Computed values

crystal, space group, case, functional, remark, result
rutile (titanium dioxide), -, "Sr replacing Ti, chemical potentials referenced to the elemental phases", r2SCAN with HSE06 band edges, not converged with the cell's size; not checked against measurements, defect formation enthalpy with the Fermi energy at midgap 4.95 eV; defect charge state q (EF at midgap) -2 e
Dy2O3, Ia-3, "interstitial H, with the pure elements as reservoirs", rev-vdW-DF2 with HSE06 band edges, a lower state may be missing; the guest's 4f shell is frozen; not checked against measurements, defect formation enthalpy with the Fermi energy at midgap 0.16 eV; defect charge state q (EF at midgap) 1 e
YAG (YAG), -, "In replacing Y, chemical potentials referenced to the elemental phases", rev-vdW-DF2 with HSE06 band edges, not checked against measurements, defect formation enthalpy with the Fermi energy at midgap 5.83 eV; defect charge state q (EF at midgap) 0.00 e
HfSiO4, I41/amd, "interstitial Ru, with the pure elements as reservoirs", HSE06, a lower state may be missing; a hybrid suits this metal reservoir poorly; not checked against measurements, defect formation enthalpy with the Fermi energy at midgap 5.36 eV; defect charge state q (EF at midgap) 2 e; formation energy at the VBM for charge state +4 -3.99 eV; formation energy at the VBM for charge state +3 -3.54 eV; formation energy at the VBM for charge state +2 -1.85 eV; formation energy at the VBM for charge state +1 2.13 eV
ordered Hf0.5Zr0.5O2, "P21, No. 4", "S replacing O, chemically ordered alloy, host site 2a with 2 Zr/1 Hf/1 O coordination, d_avg = 2.21 Å, Δμ = 0 relative to the pure elements", HSE06, not checked against measurements, defect formation enthalpy with the Fermi energy at midgap 4.96 eV; defect charge state q (EF at midgap) 0.00 e; formation energy at the VBM for charge state +4 -1.77 eV; formation energy at the VBM for charge state +2 1.05 eV; formation energy at the VBM for charge state 0 4.96 eV; formation energy at the VBM for charge state -1 10.32 eV
bixbyite indium oxide, "Ia-3, No. 206", "Ni at an interstitial site, chemical potentials referenced to the elemental phases", r2SCAN with HSE06 band edges, a lower state may be missing; not checked against measurements, defect formation enthalpy with the Fermi energy at midgap -0.18 eV; defect charge state q (EF at midgap) 2 e
CuAu-ordered Ga0.5Al0.5As, -, "P at an interstitial site, ordered alloy, elemental reference states for all atomic chemical potentials", rev-vdW-DF2 with HSE06 band edges, a lower state may be missing; not checked against measurements, defect formation enthalpy with the Fermi energy at midgap 2.76 eV; defect charge state q (EF at midgap) -1 e
3R-molybdenum disulfide, "R3m, No. 160", "Al at an interstitial site, chemical potentials referenced to the elemental phases", HSE06, a lower state may be missing; not checked against measurements, defect formation enthalpy with the Fermi energy at midgap 1.50 eV; defect charge state q (EF at midgap) 1 e; formation energy at the VBM for charge state +3 0.14 eV; formation energy at the VBM for charge state +2 0.32 eV; formation energy at the VBM for charge state +1 0.83 eV